[r²SCAN] ferroelectric orthorhombic hafnium(IV) oxide, Au hopping between interstitial positions, path: the lowest for long-range travel along one line, charge +3 (remark: a rival form or path lies close; not checked against measurements): volume of migration, defined as +∂Em/∂p = 0.5 Å3, biaxial strain sensitivity of the activation energy for migration, (001) plane, tension positive = 83 meV/%, slope of the hopping barrier versus tensile strain for uniaxial loading along [100] = 60 meV/%